Q: What does r²SCAN give for LuNiSi3 (Cmmm)?
A: The resistivity times mean free path along worst axis is 46.7 ×10⁻¹⁶ Ω m².